SnMgSe2 (Pmc2_1) (on the lattice of PbMgSe2) was studied in HSE06, where its electron effective mass equals 0.49 m₀.